Crystal, Space group, System, Functional, Remark, Result
monoclinic In5NP3As, #8, "(010)-oriented surface, thickness t = 4.0 Å", r2SCAN+D3(BJ), -, surface energy σ 0.67 J/m²
monoclinic BaAgBiS3, #11, "(100)-oriented surface, thickness t = 8.2 Å", r2SCAN, -, ionisation energy 5.01 eV
trigonal silver fulminate (AgNCO), #148, "germanium-on-carbon substitution, sublattice concentration 1/6", r2SCAN, -, energy of substitution 0.71 eV
delafossite copper aluminum dioxide, #166, "iron-on-copper substitution, doped with 14.3% iron", r2SCAN, "doubtful: the run may have ended in a false, metastable or unconverged electronic or spin state", avg. dopant–NN distance (2 neighbors) 1.871 Å
LaScP2, -, "thin film exposing the (11-20) face, approximately 12 Å thick, indexed in the ordered unit cell, with Lu on the outermost La sites", PBEsol, -, work function φ 4.10 eV
hexagonal tungsten mononitride, #187, "boron-on-nitrogen substitution, sublattice concentration 1/18", HSE06, "doubtful: the cells may differ in a second way, such as a distortion that only some of them made, so their differences needn't come from the stated change", density of electronic states g(E) within roughly 0.4 eV on either side of the Fermi level 0.370 states/eV per atom
hexagonal Hf2ZnC, #194, "(10-10)-oriented surface, thickness t = 14.0 Å", HISS, -, calculated bandgap energy 0.00 eV
CaRh2GeP, I4mm, "(100) surface, 8.0 Å film", MS0, -, calculated bandgap energy 0.00 eV